Simulation summary

At the HSE06 level, Ba4FeTa10O30 in Imm2 shows a calculated band gap of 2.61 eV.
According to HSE06, In2PaBr4Cl2 in C2/m has a calculated band gap of 2.95 eV.
At the HSE06 level, RbPrHgSe3 in Cmcm (remark: 4f levels left out) shows a calculated band gap of 2.14 eV.
At the r2SCAN level, La4YAu5 in P4/mmm shows a calculated band gap of 0.00 eV.
According to HSE06, NaTlCa2Cl6 in R3 has a calculated band gap of 5.30 eV.
According to r2SCAN, Ba2Ag5In5 in Pmmm has a calculated band gap of 0.00 eV.
According to HSE06, Fr3Mn2O8 in R-3m has a calculated band gap of 0.00 eV.
According to HSE06, Ag6ZrF12 in R-3 has a calculated band gap of 0.00 eV.
At the HSE06 level, ordered Cs2.5Li0.5As in P63/mmc shows a calculated band gap of 0.70 eV.
At the r2SCAN level, Ca2Au6Zn9 in P6/mmm shows a calculated band gap of 0.00 eV.
According to HSE06, Ra2PoSe2 in I4/mmm has a calculated band gap of 1.72 eV.
At the r2SCAN level, Ti2Ni2Sn in P4/mbm shows a calculated band gap of 0.00 eV.
At the HSE06 level, RbNaReBr6 in P-31c shows a calculated band gap of 2.93 eV.
According to HSE06, PbAm3I8 in P3m1 has a calculated band gap of 1.47 eV.
According to r2SCAN, CdTcF6 in R-3 has a calculated band gap of 2.58 eV.
At the r2SCAN level, Sc2TaIr9 in P4/mmm shows a calculated band gap of 0.00 eV.
At the HSE06 level, PbSCl in C2/m shows a calculated band gap of 2.15 eV.
According to r2SCAN, PuAlB4 in Pbam has a calculated band gap of 0.00 eV.
According to HSE06, CaGeI4 in C2/m has a calculated band gap of 3.03 eV.
At the HSE06 level, Rb3MnO4 in C2 shows a calculated band gap of 3.76 eV.
According to HSE06, Ba3CoN2F in P4/mmm has a calculated band gap of 0.21 eV.
At the HSE06 level, ScAu6In in C2/m shows a calculated band gap of 0.00 eV.
According to HSE06, KTiF4 in Pnma has a calculated band gap of 3.50 eV.
At the HSE06 level, C4H5N3O4S in P21/c shows a calculated band gap of 4.13 eV.